First-principles data

r2SCAN gives tetragonal Al3Fe4 (001) [I4/mmm] (remark: on (001), next to Al and Fe) a ΔE‡_diss(N2*, r²SCAN) of 0.66 eV and a r2SCAN energy of N2 fragments coadsorbed on neighboring sites of -1.64 eV.